DFT results

| crystal | space group | system | functional | remark | heat of formation [eV/atom] | observed |
|---|---|---|---|---|---|---|
| Pd2TiTe4Se2 | #156 | two-dimensional structure, 1 layer | PBE+D3(BJ) | - | -0.35 | - |
| PdRuGe2 | #4 | - | SevenNet-0 (machine-learned potential) | - | -0.39 | - |
| ordered Si0.5Ge0.5O2 | #14 | - | DFT (PBE) | - | -1.82 | - |
| ordered Mg2Sn0.25Si0.5Ge0.25 | #139 | - | revTPSS | doubtful: it includes the strain energy of another functional's geometry | -0.20 | - |
| NiHfSi2 | #31 | - | SevenNet-l3i5 (machine-learned potential) | - | -0.58 | - |
| zinc monoxide | #216 | - | SevenNet-l3i5 (machine-learned potential) | - | -1.43 | ZnO (zincite, P63mc): formation enthalpy -83.7 kcal/mol (298 K) |
| boron thiophosphate | #82 | - | RPBE | doubtful: it includes the strain energy of another functional's geometry | -0.17 | - |
| spinel Sc2ZnS4 | - | - | DFT (r2SCAN) | - | -1.86 | - |
| NbP | I41md | - | DFT (PBEsol) | - | -1.11 | - |
| ordered Cd0.25Mg0.75S0.75Se0.25 | #160 | - | r²SCAN+rVV10 | - | -1.41 | - |
| Sn2GeSe6 | P-31m | - | DFT (r2SCAN) | doubtful: it includes the strain energy of another functional's geometry | -0.32 | - |
| Al4Y | #74 | - | PET-OMat-S (machine-learned potential) | - | -0.35 | - |